Formula & Symmetry & Method & Remark & Transition-state energy for splitting H2 in RPBE [eV] & Energy of H2's fragments side by side in RPBE [eV] \\
\hline
Sr2Pt4As2P(114) surface & #119 & RPBE & on (114), next to Pt & 0.13 & -0.28 \\